Simulation summary

DFT-PBEsol gives a single Ti adatom on Ta(110) under 1.5% of biaxial tension (remark: not checked against measurements; functionals disagree on its spin) an E_d (hopping, easiest direction) of 0.337 eV. r2SCAN+rVV10 gives a lone Zr ad-atom on Ir(111) (remark: this method missed its lab check on barriers) an E_d (hopping, easiest direction) of 0.404 eV. DFT-PBEsol gives a single Au adatom on Ru(0001) under 1.5% of biaxial compression (remark: not checked against measurements) an E_d (hopping, easiest direction) of 0.108 eV. DFT-PBEsol gives a single Mo adatom on Au(111) under 3% of biaxial compression (remark: not checked against measurements; the adatom is metastable, as it's lower once it enters or rearranges the surface) an E_d (hopping, easiest direction) of 0.048 eV. DFT-PBEsol gives an isolated Ga adatom on the bare AlN(10-10) surface (remark: the same calculation in r2SCAN+rVV10 missed its lab check on barriers) an E_d (hopping, easiest direction) of 0.110 eV. r2SCAN+rVV10 gives a single Pb adatom on Si(100)-(2×1), with one H on each dimer atom (remark: this method missed its lab check on barriers; assumes that the spin changes freely along the path) an E_d (hopping, easiest direction) of 1.467 eV. DFT-PBEsol predicts that a single Co adatom on Mo(110) with Sb in a quarter of its top layer (remark: not checked against measurements; the adatom is metastable, as it's lower once it enters or rearranges the surface; functionals disagree on its spin; the added element's arrangement is assumed) has an E_d (hopping, easiest direction) of 0.949 eV. RPBE gives a lone Ag ad-atom on Pt(100) (remark: the same calculation in r2SCAN+rVV10 missed its lab check on barriers) an E_d (hopping, easiest direction) of 0.419 eV and an exchange diffusion barrier with a surface atom of 0.786 eV. RPBE gives an isolated Co adatom on 2 ML of pseudomorphic Co on Rh(111) (remark: not checked against measurements; it's partly embedded in the top layer; the added element's arrangement is assumed) an E_d (hopping, easiest direction) of 0.128 eV and an exchange diffusion barrier with a surface atom of 0.485 eV. r2SCAN+rVV10 gives a single Si adatom on bare WC(0001), ending in W (remark: this method missed its lab check on barriers) an E_d (hopping, easiest direction) of 0.381 eV. rev-vdW-DF2 gives an isolated Ru atom on a WS2 monolayer under 3% in-plane biaxial tensile strain (remark: the same calculation in r2SCAN+rVV10 missed its lab check on barriers) an E_d (hopping, easiest direction) of 0.988 eV. RPBE predicts that an adsorbed Co monomer on compressively strained Cu(110) (1.5%, biaxial) (remark: not checked against measurements) has an E_d (hopping, easiest direction) of 0.329 eV, a second-lowest directional hopping barrier for surface diffusion of 1.276 eV and an exchange diffusion barrier with a surface atom of 0.258 eV.